Simulation summary

Compound  Case  Method  Remark  Isotropic ¹⁷O hyperfine constant a_iso [MHz]  ¹⁷O HFC tensor principal value of least magnitude [MHz]  Intermediate-magnitude ¹⁷O A-tensor principal component [MHz]  Largest-magnitude principal value of the ¹⁷O hyperfine tensor [MHz]
a-InGaZnO4  O atom (neighbours Ga at 1.79 Å (which has 3 O), Zn at 1.93 Å (5 O), Zn at 2.06 Å (6 O); 2.81 Å from the defect) at an O vacancy (charge +1; the missing O was bonded to 1 In, 1 Ga and 2 Zn; nearest metals Ga at 1.9 Å, Zn at 2.2 Å, Zn at 2.3 Å, In at 2.4 Å and Zn at 3.3 Å)  r2SCAN  not checked against measurements; a learned potential made the glass; it may ionize in a larger cell; this form is never the stable one in HSE06  -40.1  -30.8  -31.0  -58.3